Simulation summary

gaseous BMe3(PH3)
functional: PBE0-D3(BJ)
μ: 3.33 D
energy of the highest-lying occupied molecular orbital: -7.82 eV
computed E_LUMO − E_HOMO: 7.32 eV
ZPVE: 372.5 kJ/mol
standard entropy S° at 298 K: 366 J/(mol K)
harmonic IR peak position of the most intense band: 959 cm^-1